Calculated properties

r2SCAN+rVV10 gives amorphous Ta50Ba30Al20 oxide (remark: a learned potential made the glass; this method failed its lab check; its conductivities tend to be low) a thermal conductivity at 300 K from Allen-Feldman theory of 0.536 W/m·K and a thermal diffusivity a (T = 300 K) of 0.265 mm²/s.
r2SCAN+rVV10 predicts that melt-quenched amorphous Ge₄₁As₂₀Te₃₁Se₈ (remark: a learned potential made the glass; this method failed its lab check; its conductivities tend to be low) has a thermal conductivity at 300 K from Allen-Feldman theory of 0.165 W/m·K and a thermal diffusivity a (T = 300 K) of 0.120 mm²/s.